First-principles data

a free-standing (001) film of 6 cation layers cut from monoclinic (P21/c) Hf0.5Zr0.5O2, Hf and Zr in alternate planes, 2×1 cell, bare, doped with 1 La for Hf and 1 interstitial H per 53 Å² cell, dopants in the second cation layer at the face with the lower vacuum level before doping
functional: r²SCAN+rVV10
remark: not checked against measurements; includes a move of the H to the surface
average ECN of La: 6.9
mean La–ligand bond length: 2.416 Å
mean La Bader charge: 2.17 e
min. La–H dist.: 5.50 Å
mean change in the vectors of bonds distant from the dopant sites: 0.02 Å